Calculated properties

Task: estimate the ωB97X-D3(BJ) result for the transition state of the gas-phase protolysis RhCl3 + H2O2 → Rh(OOH)Cl2 + HCl (singlet path).
Answer: r(Rh–Cl) for the bond being broken 2.40 Å, Mayer bond order of the scissile rhodium–chlorine bond 0.62, r(H–O) for the bond being broken 1.24 Å, Mayer bond order of the scissile hydrogen–oxygen bond 0.43, length of the forming Rh–O bond 1.93 Å and Mayer bond order of the forming Rh-O bond 0.95